Simulation summary

| Crystal | Symmetry | System | Functional | Remark | Result |
|---|---|---|---|---|---|
| amorphous In-Ga-Zn-O (In:Ga:Zn = 1:3:6) | - | O atom (bonded to 1 Ga and 3 Zn; 3.42 Å from the defect) at interstitial H (charge -1; as a hydroxyl; nearest metals Zn at 2.3 Å, Zn at 2.4 Å, Ga at 2.6 Å, Zn at 2.6 Å and In at 3.0 Å) | DFT-r2SCAN | such values missed their lab check; a learned potential made the glass; metals trap two of the electrons, and in HSE06 such forms are almost never as stable as charge +1; includes a lasting rearrangement of the glass; the sign means little, as η is near 1 | C_Q(¹⁷O) -3.47 MHz; asymmetry parameter of the nuclear quadrupole interaction 0.97 |
| cubic AlN | F4̄3m, #216 | fully relaxed (111)[112̄] shear deformation | HSE06 on r2SCAN geometries | the same calculation in r2SCAN missed its lab check | ideal shear strength (estimated at the r2SCAN peak strain) 12.4 GPa |
| β-Ga₂O₃ | C2/m, #12 | Be substitutional on Ga adjacent to a C substitutional on O, q = +3, sites: Ga (6 O at 1.94–2.07 Å) and O (4 Ga at 1.87–2.07 Å) | DFT-r2SCAN | such values missed their lab check | initial-state shift in O 1s core-electron binding energy (ΔCEBE) from its perfect-crystal value, for a single atom 4.0 Å from the defect center 1.02 eV |
| hexagonal La2O3 | P-3m1 | interstitial O, net spin 1 μB at charge +1 and 0 μB at charge 0 | DD-r2SCAN + one-dimensional multiphonon theory with HSE06 coupling | one charge is never the lowest (negative U); the host also self-traps holes; from an extrapolated curve; other routes probably dominate; such values missed their lab check badly, and real capture can be far faster | hole capture cross-section σp at 300 K via direct multiphonon emission, defect charge q = 0 before capture 7e-18 cm² |
| I transfer from adsorbed SiI₂CH₃ to the Si/Ti-terminated C54-TiSi₂(131) surface (unit cell with a < b < c) to give SiICH₃* and I* | - | - | RPBE//rev-vdW-DF2 | - | forward activation barrier from the adsorbed reactant 0.03 eV |
| out-diffusion of N at the hexagonal MoSi₂(101̄1) surface terminated by Si | - | 9.8 N/nm² adlayer (7/cell), weakest-bound atom, 2.15–4.3 Å deep → subsurface ≤ 2.15 Å deep, most stable site of each range, rest on the surface | RPBE on rescaled rev-vdW-DF2 geometries | not checked against measurements; the layer reconstructs the surface, and other reconstructions may be lower; a whole plane shifted sideways, so it may depend on the slab's size; not the effective barrier, as the route passes a lower minimum that would trap the atom | saddle-point energy relative to the initial site, ZPE not included 0.23 eV |
| InAl3P4 | P-43m | Si on P's site, an ordered alloy | DFT-r2SCAN | - | net atomic charge of Si from Bader analysis, defect charge state 0 -1.72 e; net atomic charge of Si from Bader analysis, defect charge state -1 -1.90 e |
| wurtzite ZnO | P63mc | Ag on Zn's site next to interstitial H, charge +1, spin 1/2, about Cs symmetry, nucleus: O with 4 Zn at 1.96 to 2.04 Å, 3.09 Å from the atom with the most spin | DFT-HSE06 | sensitive to the k-mesh | smallest-magnitude principal value of the ¹⁷O hyperfine tensor -6.40 MHz; ¹⁷O A-tensor eigenvalue of intermediate magnitude -6.47 MHz; principal component of A(¹⁷O) with the largest absolute value -13.0 MHz; core correction A1c to the ¹⁷O Fermi-contact hyperfine coupling 1.56 MHz |
| amorphous In-Ga-Zn-O (In:Ga:Zn = 1:2:1) | - | O atom (neighbours Ga at 1.86 Å (which has 4 O), Ga at 1.92 Å (3 O), Ga at 1.93 Å (4 O); 2.87 Å from the defect) at an O vacancy holding one H (charge 0; as H on metal; the missing O was bonded to 1 In and 2 Ga; nearest metals Ga at 1.8 Å, Ga at 2.3 Å, Ga at 3.1 Å, In at 3.4 Å and Ga at 3.5 Å) | LAK on r2SCAN geometries | not checked against measurements; a learned potential made the glass; this form is never the stable one in HSE06 | ¹⁷O Fermi contact term -70.6 MHz; smallest-magnitude principal value of the ¹⁷O hyperfine tensor -60.7 MHz; ¹⁷O hyperfine coupling Ayy (intermediate-magnitude principal value) -60.9 MHz; principal value of A(¹⁷O) with the largest magnitude -90.1 MHz |
| Tl-substituted AlN (P63mc, Al-site dopant fraction 2.78%, dopant concentration 1.3×10²¹ cm⁻³) | - | periodic neutral impurities, r2SCAN lattice of the undoped host, spin-orbit coupling neglected | HSE06 on r2SCAN geometries | this method missed its lab check | calculated energy gap change due to doping, between the band edges of host character -0.678 eV |
| amorphous ternary oxide containing gallium and zinc in a mole ratio of 2 to 1 | - | O atom (bonded to 2 Ga and 1 Zn; 2.85 Å from the defect) at an O vacancy holding one H (charge +1; as H on metal; the missing O was bonded to 3 Ga; nearest metals Ga at 1.8 Å, Ga at 1.9 Å, Ga at 2.8 Å, Ga at 3.5 Å and Ga at 3.7 Å) | DFT-r2SCAN | not checked against measurements; a learned potential made the glass; includes a lasting rearrangement of the glass; without the cell's charged background, about 0.2 eV higher per unit of positive charge; with the core hole its sign may differ | initial-state O 1s core-level binding energy shift relative to the O average in the defect-free film 0.30 eV; O 1s binding energy shift in the initial-state approximation, relative to the same atom without the defect 0.09 eV |
| Al(OH)₂(H₂O)–NH₂ + H₃O⁺(aq) (Al–N acid hydrolysis, AlN cluster model) | - | with 3 extra water molecules treated explicitly, 1 mol L⁻¹ etchant, via hydrolysis | LC-ωPBE-D3(BJ)/SMD//B3LYP-D4 | this method missed its lab check; the metal has fewer neighbors than in many solids, so may react far more easily than its film; the metal may hold too few waters; ωB97M-V's barriers on metals are below measured ones | maximum Gibbs energy rise from the reactants or any minimum to a later transition state at 25 °C 40.9 kJ/mol; log10 of the Eyring rate constant per bond (s⁻¹) at 25 °C and 1 M etchant 5.6 |
| adsorbate-free Ta (110) facet | - | surface Ta atom (bonded to 10 Ta, and to 2 O of the adsorbate; 0.1 Å above the adsorbate-free surface's top heavy atom) beside intact adsorbed acetic acid, surface concentration Γ = 0.81 nm⁻² | r2SCAN ΔSCF on r2SCAN+rVV10 geometries | at best metastable, as a reacted form is lower | Ta 4f7/2 core-level binding energy relative to EF (calibrated against one experimental peak) 22.39 eV; tantalum 4f7/2 core-electron binding energy shift (ΔCEBE) from the same level in the substrate 0.82 eV; initial-state contribution to the Ta 4f7/2 core-level shift relative to the substrate peak 0.95 eV; core-hole screening contribution to the Ta 4f7/2 BE shift relative to the substrate signal -0.13 eV |
| cubic MgSe₄Zn₃ | P4̄3m, #215 | Pd interstitial, ordered alloy | DFT-HSE06 | a lower state may be missing; less sure for a partly filled d or f shell; a charge may not be stable; the host's gap may be too narrow; this method missed its lab check | ε(+/2+) − Ev 0.05 eV; Ec − ε(+/2+) 2.59 eV |
| unsaturated bond on a Ga atom bonded to three N atoms, close to the interface of HfO₂ on GaN(0001) | - | 0.7 Å into the GaN from interface 1, the Ga face, (0001), of GaN against HfO2, total charge 0, reaction: Ga-H + H′2 → Ga-H′ + HH′ | HISS | one path at one site in one model; not checked against measurements | energy of the reaction's starting structure, taking the isolated uncharged passivated site plus H₂ in vacuum as zero 0.48 eV; energy at the top of the reaction barrier, taking the isolated uncharged passivated site plus H₂ in vacuum as zero 2.05 eV; product-state energy referenced to the isolated neutral passivated defect and gaseous H₂ 0.48 eV |
| cubic InP | F4̄3m, #216 | brittle cleavage on a (110) plane containing an interstitial hydrogen layer, H coverage 2.03 nm⁻², i.e. 1 per 2 surface primitive cells, neutral supercell, 2.09 Å interplanar spacing at the cut, both fracture faces terminated by In and P | DFT-r2SCAN | - | unrelaxed separation energy at an opening displacement of 2.2 Å 1.768 J m⁻²; energy per unit area to pull the two halves far apart without relaxation 1.956 J m⁻² |
| amorphous ternary oxide containing indium and zinc in a mole ratio of 2 to 1 | - | In atom (bonded to 5 O; to 6 O without the defect; 2.44 Å from the defect) at an O vacancy holding two H (charge 0; as two H on metals; the missing O was bonded to 3 In and 1 Zn; nearest metals In at 2.0 Å, In at 2.1 Å, In at 2.4 Å, Zn at 2.7 Å and In at 3.3 Å) | LAK on r2SCAN geometries | such values missed their lab check, which had only other elements; a learned potential made the glass | nuclear quadrupole interaction constant C_Q(¹¹⁵In) 248 MHz |
| β-ZrF₄(100) with one added ZrF₄ unit | - | reaction Zr(NMe2)2* + F* + HNMe2(g) → Zr(NMe2)3* + HF(g) at the added Zr atom (originally bonded to 6 F), 1.54 nm² surface cell | RPBE//r2SCAN+rVV10 | not checked against measurements; a state may be metastable | reaction energy ΔE for taking up the ligand 1.10 eV |
| GeSe with an amorphous structure | - | reaction Ge-Ge + H2O → Ge-OH + H-Ge of one molecule with one Ge-Ge bond, single site chosen for a low-energy TS: bond length 2.65 Å, Ge under attack bound to 2 Se and 2 Ge, departing Ge bound to 2 Se and 2 Ge with angles of 99°, 108° and 140° to that bond | r2SCAN on r2SCAN+rVV10 geometries | barely checked against measurements; a learned potential made the glass; probably about 0.2 eV too low, to judge by coupled cluster on molecules; the highest of 2 saddles | transition-state energy relative to the gas-phase molecule and pristine glass 1.06 eV; barrier to reaction from the molecule's energetically most favourable state beside the bond 0.81 eV |
| alpha-quartz SiO2 | P3221 | Ge on Si's site next to Zr on Si's site, charge -1, spin 1/2, about C1 symmetry, nucleus: O with 1 Si at 1.61 Å, 1 Ge at 1.95 Å and 1 Zr at 2.57 Å, 1.95 Å from the atom with the most spin | DFT-HSE06 | a lower, rearranged state exists | p contribution to the site's PAW-sphere spin magnetisation 0.118 electrons |
| orthorhombic HfO₂ | Pca2₁, #29 | C substitutional on O adjacent to a C substitutional on O, charge -2, at a 3-fold site of O and a 4-fold site of O, C1 symmetry, atom: one of the defect's two C, with 1 C, 4 Hf and 1 O as neighbours | DFT-r2SCAN | - | largest wavenumber from the one-atom partial Hessian (rest of the lattice frozen) 824 1/cm; ν̃_E (intermediate-stiffness axis, all other atoms fixed) 684 1/cm; ν̃_E (softest axis, all other atoms fixed) 439 1/cm |
| hydrogen interstitial defect in a-In-Sn-O, In/Sn = 5/1 | - | - | DD-PBE0 | a learned potential made the glass; the activation energy is too high, to judge by measurements on In-Ga-Zn oxides | σ(Em) for long-range migration from the deepest site, over samples, q = +1 0.08 eV |
| HfO₄Zr | Pc, #7 | Sc substitutional on Hf adjacent to an Y substitutional on Hf, polar orthorhombic phase, Hf and Zr in alternate (001) planes, charge -1, spin 1/2, about C1 symmetry, nucleus: O with 1 Hf at 2.08 Å, 1 Sc at 2.19 Å, 1 Zr at 2.22 Å and 1 O at 2.33 Å, 2.33 Å from the atom with the most spin | r2SCAN on HSE06 geometries | this charge is never the stable one; in a test radical the isotropic part was over 25% off the all-electron value | isotropic hyperfine parameter a for ¹⁷O -71.7 MHz; electron–nuclear dipolar coupling constant T for ¹⁷O (A∥ = A_iso + 2T) -63.3 MHz |
| rhombohedral Bi₂Se₃ | R3̄m, #166 | Ti substitutional on Bi | r2SCAN+rVV10 with HSE06 band edges + a hydrogenic model with r2SCAN's band mass | spin-orbit coupling matters here, and is left out; less sure for a partly filled d or f shell; this method missed its lab check | ε(0/+) − Ev 0.81 eV; Ec − ε(0/+) 0.00 eV |